{"compound": "XeF₂ adsorbed on silicon (100)-(2×1) terminated with one Cl per dimer atom", "system": "coverage 0.85 per nm², reacted: split into Xe (unbound) and 2 × F (on Si), 2 Xe-F bonds opened", "method": "HSE06-D3//r²SCAN+rVV10", "remark": "not checked against measurements; other products may be lower", "reaction energy for chemisorption from the gas, with reaction at the surface (negative = exothermic) [eV]": -6.26}
{"compound": "CF₂ on the (101) face of low-cristobalite SiO₂ bearing 4.9 single silanol groups per nm²", "system": "coverage 0.61 per nm², reacted: CHOF2 (with OH from the surface, on Si)", "method": "RPBE-D3//r²SCAN+rVV10", "remark": "the same calculation in r2SCAN+rVV10 missed its lab check; other products may be lower", "reaction energy for chemisorption from the gas, with reaction at the surface (negative = exothermic) [eV]": -1.33}